Al substituting for Hf adjacent to interstitial Cu in baddeleyite-type HfO2 (charge +3, spin 1/2, about C1 symmetry, nucleus: O with 3 Hf at 2.14 to 2.20 Å, with the most spin) was studied in PBEsol on HSE06 geometries, where its isotropic ¹⁷O hyperfine constant A_iso equals -24.5 MHz, its electron–nuclear dipolar coupling constant T for ¹⁷O (A∥ = A_iso + 2T) equals -82.8 MHz, its ¹⁷O quadrupole coupling constant equals -7.60 MHz and its spin-up minus spin-down electron count in the atom's Voronoi cell equals 0.531 electrons.